{"compound": "AsBa₃La₃P₂Se₃", "space_group": "Cm, #8", "method": "DFT-HSE06", "mean separation ⟨d⟩ between phosphorus and its 6 closest neighbors [Å]": 3.121, "mean separation ⟨d⟩ between arsenic and its 6 closest neighbors [Å]": 3.157}
{"compound": "AsBi₂P₃Sn₈", "space_group": "Pm, #6", "method": "DFT-PBEsol", "mean separation ⟨d⟩ between phosphorus and its 6 closest neighbors [Å]": 2.789, "mean separation ⟨d⟩ between arsenic and its 6 closest neighbors [Å]": 2.857}
{"compound": "Ta2Nb2AsP7", "space_group": "P1", "method": "DFT-r2SCAN", "mean separation ⟨d⟩ between phosphorus and its 6 closest neighbors [Å]": 2.626}
{"compound": "Ba3La3As2PSe3", "space_group": "Cm", "method": "DFT-HSE06", "mean separation ⟨d⟩ between phosphorus and its 6 closest neighbors [Å]": 3.128, "mean separation ⟨d⟩ between arsenic and its 6 closest neighbors [Å]": 3.164}